{"compound": "B₂GaNb₂Ru₅", "space_group": "#127", "method": "r²SCAN", "states at the Fermi level per eV per atom of its element (Nb 4d)": 0.58, "states at the Fermi level per eV per atom of its element (Ru 4d)": 0.50, "states at the Fermi level per eV per atom of its element (Ga 4s)": 0.008, "states at the Fermi level per eV per atom of its element (Ga 4p)": 0.11, "states at the Fermi level per eV per atom of its element (B 2p)": 0.075}